HSE06 hybrid DFT run on trigonal In3As2Sb in P-3m1, #164, neutral Sb on the As site (Sb_As), 24-atom supercell finished: density of electronic states g(E) within roughly 0.4 eV on either side of the Fermi level = 0.419 states/eV per atom
r2SCAN+D3(BJ)-ATM run on orthorhombic BaHgSnS4 in Ama2, #40, neutral Hg interstitial (Hg_i), 28-site supercell, all Δμ = 0 relative to the elemental phases (remark: doubtful: the cells may differ in a second way, such as a distortion that only some of them made, so their differences needn't come from the stated change) finished: energy of formation = 0.49 eV